DFT results

single Os adatom on uncoated GaN(10-10) | HSE06+D3(BJ)//r2SCAN+rVV10 (remark: the same calculation in r2SCAN+rVV10 missed its lab check on metal adatoms; the adatom is metastable, as it's lower once it enters or rearranges the surface; functionals disagree on its spin) | atomic adsorption energy with respect to the isolated atom (negative means binding): -3.121 eV
a single Zn adatom on Mo(100) | r2SCAN+rVV10 (remark: this method missed its lab check on metal adatoms; the slab's magnetism may be an artefact) | atomic adsorption energy with respect to the isolated atom (negative means binding): -2.421 eV
a single C adatom on monolayer 1T-SnS2 | PBEsol (remark: not checked against measurements; the adatom is metastable, as it's lower once it enters or rearranges the surface) | atomic adsorption energy with respect to the isolated atom (negative means binding): -5.122 eV
lone W adatom on the Mo-alloyed Cu(111) surface, with Mo in 25% of top-layer sites | r2SCAN+rVV10 (remark: this method missed its lab check on metal adatoms; the adatom is metastable, as it's lower once it enters or rearranges the surface; the adatom is partly embedded, or the surface buckles under it; the added element's arrangement is assumed) | atomic adsorption energy with respect to the isolated atom (negative means binding): -4.867 eV
a single Au adatom on Ti(0001) under 1.5% of biaxial compression | r2SCAN+rVV10 (remark: this method missed its lab check on metal adatoms) | atomic adsorption energy with respect to the isolated atom (negative means binding): -4.431 eV
single Mg adatom on uncoated TaC(100) | RPBE (remark: the same calculation in r2SCAN+rVV10 missed its lab check on metal adatoms) | atomic adsorption energy with respect to the isolated atom (negative means binding): -0.663 eV
individual Si atom on the (100) surface of Pt | PBEsol (remark: not checked against measurements) | atomic adsorption energy with respect to the isolated atom (negative means binding): -7.813 eV
a single Sn adatom on monolayer MoSe2 | r2SCAN+rVV10 (remark: this method missed its lab check on metal adatoms) | atomic adsorption energy with respect to the isolated atom (negative means binding): -1.116 eV
individual Sb atom on the (111) surface of Rh | RPBE (remark: not checked against measurements) | atomic adsorption energy with respect to the isolated atom (negative means binding): -3.981 eV
lone Ti adatom on an octahedrally coordinated (1T) ZrS2 monolayer | HSE06+D3(BJ)//r2SCAN+rVV10 (remark: the same calculation in r2SCAN+rVV10 missed its lab check on metal adatoms; the program warned about an electronic state; may depend on the cell and k-mesh) | atomic adsorption energy with respect to the isolated atom (negative means binding): -4.454 eV
individual F atom on the (110) surface of Ir | r2SCAN+rVV10 (remark: not checked against measurements; the program warned about an electronic state; the slab's magnetism may be an artefact) | atomic adsorption energy with respect to the isolated atom (negative means binding): -3.974 eV
a single Cl adatom on Fe(100) | r2SCAN+rVV10 (remark: not checked against measurements) | atomic adsorption energy with respect to the isolated atom (negative means binding): -4.228 eV